Simulation summary

With HSE06 on r²SCAN geometries, we obtain for an O atom (bonded to 2 In and 2 Ga at 1.92 to 2.18 Å) in amorphous InGaZnO4 (cooled at 270 K/ps) (defect-free, quenched sample 4) (remark: such values missed their lab check; a learned potential made the glass) a NQCC C_Q for ¹⁷O of 1.29 MHz.